Simulation summary

When gaseous SiF3(SH) (name: trifluoro(sulfanyl)silane) is calculated with PBE0-D3(BJ)//ωB97X-D3(BJ) (remark: not checked against measurements), the IP_vert is 11.09 eV, the IE_ad is 10.57 eV, the adiabatic EA (anion relaxes to weakly associated fragments) is 0.11 eV and the vertical detachment energy of the anion (weakly bound fragments) is 3.23 eV.
We ran PBE0-D3(BJ)//ωB97X-D3(BJ) on gaseous Si(NH2)(NMe2)2 (name: amidobis(dimethylamido)silicon) (remark: not checked against measurements) and found that its IP_vert is 6.22 eV, its IE_ad is 5.09 eV, its EA_v is -0.01 eV, its adiabatic electron affinity is 0.83 eV and its E(neutral) − E(anion) at the anion's equilibrium geometry is 1.53 eV.